Calculated properties

According to a mean-field microkinetic model on optB88-vdW//rev-vdW-DF2 (worse than guessing on published processes), ruthenium thermal ALD on Ru(10-11), metal precursor Ru(C5H5)2, co-reactant H2O (doses: 10 Pa for 2 s then 100 Pa for 10 s, with 5 s purges) (remark: this model missed its lab check; the model has no sink for the precursor's carbon, so any that stays limits growth; no growth of Ru, with solid C favoured; that may be false, as this functional puts deposition too far uphill) has a net Ru GPC at 100 °C of 0.00 atoms/nm² and a net Ru GPC at 200 °C of 0.00 atoms/nm².